First-principles data

rev-vdW-DF2 predicts that CH3C on the Al-terminated (110) surface of Al3Ta has a shortest C-Al distance (adsorbate C, surface Al) of 1.97 Å, a shortest C-Ta distance (adsorbate C, surface Ta) of 2.23 Å, a length of the C–C bond in the adsorbed state of 1.52 Å and a longest intra-adsorbate C-H bond length of 1.11 Å.

DFT-LDA gives a 5-layer stack of WSe2 in AbA BcB CbC AcA CbC stacking (atomic planes listed from the bottom, A/B/C for anions and a/b/c for cations) (remark: not checked against measurements) a lattice constant set equal to that of the freestanding monolayer of 3.252 Å, a potential step ΔV (upper minus lower vacuum) of -67.5 mV and a vertical electric polarisation P_2D (upwards taken as positive) of -0.598 pC/m.

r2SCAN-D4/SMD//B3LYP-D4 with no outer waters gives the aqueous conversion of [Fe(NH2OH)(H2O)5]²⁺ (octahedral, quintet, ligand bound by 1 O on N, protonated at amine N) to [Fe(NH2OH)(H2O)4]²⁺ (trigonal bipyramidal, quintet, ligand bound by 1 O on N, protonated at amine N) (balanced by liquid water; ligand, in any protonation state: hydroxylamine) (remark: not checked against measurements) a ΔG⦵ at 25 °C of 11.8 kJ mol⁻¹.

PBE0-D3(BJ)//ωB97X-D3(BJ) predicts that the gas-phase ligand exchange TaCl5 + Al(C2H5)3 → Ta(C2H5)Cl4 + Al(C2H5)2Cl (remark: not checked against measurements) has an enthalpy change of the reaction at 298 K of -55.0 kJ mol⁻¹.

a collision-limit estimate on ωB97M(2)//PBE0-D3(BJ) predicts that the gas-phase reaction GaCl3(NH2Me) → GaCl3 + MeNH2 (remark: not checked against measurements) has an upper-bound log10 k(p→∞) at 200 °C, with k in s⁻¹ of 1.6, an upper-bound log10 k(p→∞) at 300 °C, with k in s⁻¹ of 4.4 and an upper-bound log10 k(p→∞) at 400 °C, with k in s⁻¹ of 6.4.

a collision-limit estimate on CCSD(T)//PBE0-D3(BJ) gives the gas-phase reaction BCl2(NCO) → BCl2 + NCO (remark: not checked against measurements) an upper-bound log10 k(p→∞) at 200 °C, with k in s⁻¹ of -41.8, an upper-bound log10 k(p→∞) at 300 °C, with k in s⁻¹ of -31.3 and an upper-bound log10 k(p→∞) at 400 °C, with k in s⁻¹ of -23.9.

PBE0-D3(BJ) gives gaseous Zr(OMe)4(py) (py: pyridine) a shortest Zr-O bond length (center to ligand) of 1.934 Å, a maximum Zr-O distance between the central atom and its ligands of 1.979 Å, a Zr-N bond distance, center to ligand of 2.492 Å, an IAO partial charge of the central Zr atom of 1.59 e and a Q_Bader of the central Zr of 2.66 e.

RPBE on r2SCAN+rVV10 geometries predicts that one Mn atom on free-standing graphene with a six-atom hole (one ring) whose 6 rim atoms each carry one H (remark: not checked against measurements; assumes that the spin changes freely) has a penetration barrier through the sheet from the landing site of 1.24 eV.

HSE06 ΔSCF on r2SCAN+rVV10 geometries gives an N atom (bonded to 3 H, and to Si of the surface) of intact adsorbed NH3 on amorphous SiO2 after drying, with 1.4 free OH/nm² and exposed, strained Si centers (θ = 0.69 nm⁻²) (remark: its lab check passed, but had no case like this; one small patch, and a learned potential made the glass; the surface is metastable, as it has a lower form) an EB(N 1s) (adsorbate-free surface E_vac = 0, calibrated to one experimental line) of 408.46 eV.

r2SCAN+rVV10 predicts that tetrakis(dimethylamido)hafnium adsorbed on a full inhibitor layer of (dimethylamino)trimethylsilane (bound by SiMe3(NMe2) + H* → SiC3H9* + C2H7N; 3.0 per nm²) on hydroxylated m-ZrO2(-111) with 4.5 bridging OH/nm² (simulation cell cross-section 1.33 nm²) has a nearest-neighbor distance from the molecule's Hf to inhibitor H of 3.30 Å, a z(Hf, precursor) − z(top heavy atom, undisturbed layer) of 3.2 Å and a net Bader charge of the adsorbed molecule of 0.01 e.

r²SCAN gives a Ga atom (bonded to 4 O; 3.87 Å from the defect) at an O vacancy holding one H (charge +1; as H on metal; the missing O was bonded to 2 Ga and 1 Zn; nearest metals Ga at 1.8 Å, Ga at 2.1 Å, Zn at 2.7 Å, In at 3.6 Å and In at 3.9 Å) in reduced-density amorphous InGaZnO4 (ρ = 5.24 g cm⁻³) (remark: not checked against measurements; a learned potential made the glass; without the cell's charged background, about 0.2 eV higher per unit of positive charge; with the core hole its sign may differ) a Ga 1s binding energy shift in the initial-state approximation, relative to the Ga mean in the pristine film of 0.29 eV and a defect-induced initial-state shift in the Ga 1s binding energy of the same atom of 0.03 eV.

r2SCAN+rVV10 predicts that the etch step (*Si)3SiH + HF(g) → (*Si)3SiF + H2(g) (HF replacing H) on Si(111), with one H on each top Si atom (1.15 nm² cell) has a r(Si-F) at the TS, bond formed of 2.05 Å, a H-H distance at the transition state (a bond that the reaction forms) of 0.95 Å, a F-H separation at the saddle point (bond broken in the reaction) of 1.24 Å, a Si-H separation at the saddle point (bond broken in the reaction) of 1.73 Å and a lower bound on the barrier's imaginary frequency along the reaction coordinate at the transition state of 1005 cm⁻¹.

rev-vdW-DF2 predicts that an ordered monolayer of the phosphonic acid C11H25O3P (R-PO(OH)2 → RPO3H* + ½ H2, R = undecyl) on bare Mo(110) substrate (4.77 × 10¹⁴ molecules/cm², 1 per cell) (remark: this kind of calculation missed its lab check; such changes were mostly too negative) has a work function shift ΔΦ on coating of -2.70 eV.

r²SCAN predicts that a Zn atom (bonded to 4 O; 3.44 Å from the defect) at an O vacancy (charge 0; the missing O was bonded to 2 In and 2 Zn; nearest metals In at 2.0 Å, Zn at 2.0 Å, Zn at 2.1 Å, In at 2.4 Å and Zn at 3.4 Å) in a-InZnO (In:Zn = 1:2) (remark: not checked against measurements; a learned potential made the glass; it may ionize in a larger cell; with the core hole its sign may differ) has a Zn 1s binding energy shift in the initial-state approximation, relative to the Zn mean in the pristine film of -0.14 eV and a defect-induced initial-state shift in the Zn 1s binding energy of the same atom of 0.11 eV.

r2SCAN+rVV10//rev-vdW-DF2 gives the reaction Ru(EtCp)(dmpd)* + O* → Ru(dmpd)* + cyclo[C(CH2CH3)(O)CHCHCHCH]* on Ru(10-15) (dmpd: 2,4-dimethylpentadienyl) (remark: this method puts whole depositions too far uphill) a ΔEr (each adsorbed species calculated separately) of -0.49 eV.

rev-vdW-DF2 predicts that the reaction ZrCl* → Zr* + Cl* on Si-terminated ZrSi2(021) (axes c < a < b) (remark: this method puts whole depositions too far uphill) has a ΔEr (each adsorbed species calculated separately) of 0.65 eV.

HSE06 on r2SCAN geometries gives a Zn atom (bonded to 3 O and 1 H; to 4 O without the defect; 1.73 Å from the defect) at an O vacancy holding one H (charge -1; as H on metal; the missing O was bonded to 1 Ga and 3 Zn; nearest metals Ga at 1.5 Å, Zn at 1.7 Å, Zn at 1.8 Å, Zn at 2.0 Å and Ga at 3.3 Å) in amorphous Ga-Zn oxide (Ga:Zn = 1:1) (remark: such values missed their lab check; a learned potential made the glass; metals trap two of the electrons, and in HSE06 such forms are almost never as stable as charge +1) a QCC C_Q for Zn-67 of -11.6 MHz.

rev-vdW-DF2 gives the reaction Ni(CH2CHCH2)(Cp)* → Ni(Cp)* + CH2CHCH2* on Ni-terminated δ-Ni2Si(100) (axes b < a < c) (remark: the saddle is mainly another motion than the bond's breaking) a breaking Ni-C bond distance at the TS of 2.07 Å, an imaginary frequency of the transition state (magnitude, rigid slab) of 60 cm⁻¹, a transition-state net Bader charge of the adsorbate of -0.52 e and a ZPE correction to Ea,fwd of 0.00 eV.

r2SCAN+rVV10 predicts that single Sb atom on freestanding 1T-PtSe2 monolayer with one Se vacancy in the top Se layer (remark: this method missed its lab check; may not be converged) has a binding energy at the global-minimum site with respect to the free atom, positive if bound of 3.89 eV, a saddle-point energy for permeation relative to the free atom of -0.49 eV, a most favourable site energy per Sb atom relative to bulk Sb of -1.10 eV, a transition-state energy for passing through the sheet, relative to bulk Sb of 2.30 eV, a most favourable site energy, adatom on the perfect sheet taken as zero of -2.84 eV and a saddle-point energy for permeation through the sheet, relative to an adatom on the pristine sheet of 0.56 eV.

B2GP-PLYP-D3(BJ)//ωB97X-D3(BJ) gives the RuBr(CO) + Br⁻ channel of DEA to gaseous RuBr2(CO) (remark: not checked against measurements; a ground state's spin is unsure) a reaction threshold energy from thermochemistry at 0 K of -0.32 eV.

ωB97M-V//ωB97X-D3(BJ) gives gaseous Rh(acac)(chd) (name: (acetylacetonato)(1,3-cyclohexadiene)rhodium) a Rh 4d character of the orbital vacated on vertical ionization of 84 %, a Rh 5s character of the orbital vacated on vertical ionization of 7 % and a √⟨r²⟩ of the orbital emptied upon vertical ionization of 1.2 Å.

r2SCAN+rVV10 gives the reaction acetone → C3H5O* + H* (by C-H scission, on the surface's metal atoms) on bare TiN(100) (1.16 nm² cell) an atoms-in-molecules (AIM) charge of the reacting Ti atom at the transition state of 1.86 e, an atoms-in-molecules (AIM) charge of the reacting C atom at the transition state of -0.03 e and an atoms-in-molecules (AIM) charge of the reacting H atom at the transition state of -0.30 e.

r2SCAN+rVV10 predicts that monoclinic P21/c Hf0.5Zr0.5O2 with 18.8% cation-site Dy doping and 4.69% of O sites vacant for charge compensation (0 GPa, Hf13Zr13Dy6O61 quasirandom supercell, single configuration) has a mean BEC of Dy of 3.90 e, a mean BEC of Hf of 5.13 e, a mean BEC of Zr of 5.11 e and a mean BEC of O of -2.57 e.

ωB97M-V//ωB97X-D3(BJ) predicts that gaseous Cu(thd)⁺ (cation of: (2,2,6,6-tetramethyl-3,5-heptanedionato)copper) has a 2S+1 (ground state) of 2.

transition-state theory on r2SCAN+rVV10 predicts that the reaction Hf-O + H2O → Hf-OH + H-O of one molecule with one Hf-O bond in HfSiO4 (amorphous) (single typical site: bond length 2.07 Å, Hf under attack with 6 O neighbors, departing O with 3 Hf neighbors and angles to the bond of 98° and 138°) (remark: not checked against measurements; a learned potential made the glass; other bonds change too; the search is unsure in glasses with a metal; includes the molecule's move from another atom, where it may react more easily; the attacked bond doesn't fully break; no tunnelling or back reaction) has a log10(k/s⁻¹) at 400 °C, with the molecule already next to the bond of 2.8 and a log10(k/s⁻¹) at 900 °C, with the molecule already next to the bond of 7.0.

r2SCAN+rVV10 gives the reaction O-H* + GeCl4 → O-GeCl3* + HCl on a-Si2N2O with NH2, OH and NH surface densities of 1.7, 3.4 and 3.4 nm⁻² (simulation cell cross-section 1.18 nm²) (remark: not checked against measurements; its edge-sharing tetrahedra may be unusually reactive; one patch of a glass that a learned potential made; the adsorbed by-product has given its proton to another atom; the slab has a lower form) a ΔE, separated reactants → adsorbed products of -0.56 eV and a ΔE_des (gaseous product) of 0.45 eV.

PBEsol + Boltzmann transport with a constant mean free path predicts that Zr3Cu4Si2 (space group #189) (r2SCAN-relaxed structure) (remark: the same calculation in r2SCAN missed its lab check; a component's sign depends on the scattering that is assumed) has a normal Hall coefficient at 295 K (low field along a, negative for n-type conduction) of -10.6 ×10⁻¹⁰ m³/C, an initial slope dρ_H/dB of the ordinary Hall resistivity at 295 K for B ∥ c (negative if electron-like) of -1.83 ×10⁻¹⁰ m³/C and a directional mean of the ordinary Hall coefficient for ωcτ ≪ 1 at 295 K (RH < 0 for electrons) of -7.69 ×10⁻¹⁰ m³/C.

ωB97M-V//ωB97X-D3(BJ) gives the reactant complex of the gas-phase abstraction Ru(EtCp)(dmpd) + OH → Ru(cyclo[C(CH2CH2)CHCHCHCH])(dmpd) + H2O (doublet; dmpd: 2,4-dimethylpentadienyl) (remark: not checked against measurements) an enthalpy minus the summed enthalpies of the isolated reactants, all at 298 K of -134.8 kJ mol⁻¹.

RPBE//rev-vdW-DF2 predicts that Ta(CH3)(NH2)Cl2(ads) → Ta(NH2)Cl2(ads) + CH3(ads) on ε-TaN(10-11) (N termination) (remark: this method puts whole depositions too far uphill) has a ΔEr (each adsorbed species calculated separately) of -0.69 eV.

GGA-PBEsol predicts that CrB-type tungsten monoboride (remark: not checked against measurements) has a SF, summed over both spins of 43.9 Å⁻², a ⟨vF⟩ of 7.78 ×10⁵ m/s and a g(EF), electronic density of states per atom at the Fermi level of 0.408 states/(eV atom).

r2SCAN+SOC + Boltzmann transport with a constant mean free path gives La2Rh3Si5 (space group #72) (relaxed using the r2SCAN functional, c the shortest axis and b the longest) (remark: the same calculation in r2SCAN missed its lab check) a normal Hall coefficient at 295 K (low field along a, negative for n-type conduction) of -4.04 ×10⁻¹⁰ m³/C, an ordinary Hall coefficient R0 at 295 K in a weak field parallel to b (negative for electron-like carriers) of -3.44 ×10⁻¹⁰ m³/C, an initial slope dρ_H/dB of the ordinary Hall resistivity at 295 K for B ∥ c (negative if electron-like) of -4.95 ×10⁻¹⁰ m³/C and a directional mean of the ordinary Hall coefficient for ωcτ ≪ 1 at 295 K (RH < 0 for electrons) of -4.14 ×10⁻¹⁰ m³/C.

ωB97X-D3(BJ) gives the gas-phase ligand exchange AlCl3 + SiH3N(CH3)2 → Al(N(CH3)2)Cl2 + SiH3Cl a ΔS of reaction at 1 bar and 298 K of -10.9 J/(mol K) and a vibrational zero-point term in ΔrH of 0.6 kJ mol⁻¹.